O₆SnSr₂Ti (Fm-3m, #225) was studied in PBE, where its cell volume per atom equals 13.2 Å³ per atom.
Within PBE, Fe6GaSb (P-6m2) (spins ferromagnetic) is found to have a cell volume per atom of 13.1 Å³ per atom.